Simulation summary

| crystal | case | theory | remark | result |
|---|---|---|---|---|
| N2H4 on the bare molybdenum (110) surface | molecularly adsorbed at 0.89 per nm² | r2SCAN+rVV10 | - | shortest N(adsorbate)-Mo(surface) bond length 2.29 Å; largest change in nitrogen-nitrogen bond length on adsorption 0.025 Å; largest change in N-H bond length on adsorption 0.009 Å |
| Al/Ni-terminated NiAl(110) bearing a Cp adlayer | simulation cell of 0.94 nm² in the surface plane | rev-vdW-DF2 | a forced packing, past saturation | work function of the adsorbate-covered surface at 6.4 per nm² 4.02 eV; average net Bader charge on each adsorbate at 6.4 nm^-2 -0.57 e |
| Ta(NtBu)(NEt2)3 adsorbed on bare TiN(100) | molecularly adsorbed at 0.56 per nm² | r2SCAN+rVV10 | - | E_def,surf 0.75 eV; energy cost of distorting the adsorbate from its free geometry to its adsorbed geometry 2.89 eV; adsorbate-slab interaction energy, excluding deformation energies -5.44 eV; nonlocal dispersion contribution to the adsorption energy -1.67 eV |
| gas-phase reaction Si(CH3)2(N(CH3)2)2 + SiCl(OSiH3)3 → SiCl(CH3)2(N(CH3)2) + Si(OSiH3)3(N(CH3)2) | second reactant: a molecular model of a chloride; surface modeled: silica | transition-state theory with Eckart tunneling on r2SCAN-D4//ωB97X-D3(BJ) | not checked against measurements; part of the path wasn't followed, so the barrier may be higher | log₁₀ of the rate coefficient in cm³ molecule⁻¹ s⁻¹ at 100 °C in the high-pressure limit -32.2; log₁₀ of the rate coefficient in cm³ molecule⁻¹ s⁻¹ at 200 °C in the high-pressure limit -29.2; log₁₀ of the rate coefficient in cm³ molecule⁻¹ s⁻¹ at 300 °C in the high-pressure limit -27.3; log₁₀ of the rate coefficient in cm³ molecule⁻¹ s⁻¹ at 400 °C in the high-pressure limit -25.8 |
| amorphous HfO2 with 6.7×10¹⁴ OH/cm² | H2O adsorbed on a full inhibitor layer of bis(dimethylamino)dimethylsilane (bound by SiMe2(NMe2)2 + H* → SiC4H12N* + C2H7N; 1.7 per nm²), lateral cell area: 1.19 nm² | transition-state theory on rev-vdW-DF2//r2SCAN+rVV10 | r2SCAN+rVV10 missed its lab check on layers' densities and losses; one patch of a glass that a learned potential made | Arrhenius parameter Ea of molecular desorption at 250 °C 0.47 eV; log10(k_des/s⁻¹) for molecular desorption at 150 °C 10.0; log10(k_des/s⁻¹) for molecular desorption at 250 °C 11.1; log10(k_des/s⁻¹) for molecular desorption at 350 °C 11.9; log10(k_des/s⁻¹) for molecular desorption at 450 °C 12.4 |
| low-density amorphous structure of InGaZnO4 at 4.75 grams per cubic centimetre | 9 O atoms (those within 4 Å of the defect) at an O vacancy holding one H (charge -1; as H on metal; the missing O was bonded to 1 Ga and 2 Zn; nearest metals Ga at 1.8 Å, Zn at 2.3 Å, Zn at 2.7 Å, In at 3.1 Å and Ga at 3.8 Å) | r²SCAN | not checked against measurements; a learned potential made the glass; metals trap two of the electrons, and in HSE06 such forms are almost never as stable as charge +1; without the cell's charged background, about 0.2 eV higher per unit of positive charge | average defect-induced change in the initial-state O 1s binding energy of the same atoms -0.03 eV |
| hydroxylated (-111) surface of monoclinic ZrO2 with 4.5 bridging OH groups per nm² | band of the O-H stretch of OH bonded to two Zr (the lower in wavenumber of 2 such; one mode per cell) at the reacting site after the step O-H* + MoO2Cl2 → O-MoO2Cl* + HCl, lateral cell size 1.3 nm² | GGA-PBEsol | not checked against measurements; the product may have lower forms | infrared band strength per cell for out-of-plane polarisation 8.8 km/mol |
| oxygen vacancy (V_O) close to the interface between amorphous HfO2 and amorphous InGaZn4O7 | layer: amorphous InGaZn4O7, distance from interface 1: 5.5 Å, bonded atoms: 1 In + 3 Zn | TASK | one site in one model; a nearby site is lower; a lower state of another sort isn't counted; not converged with the cell's size; a lower structure may be missing; the same calculation in HSE06 missed its lab check | U_eff = E(q+1) + E(q−1) − 2E(q) at q = +1 -0.89 eV |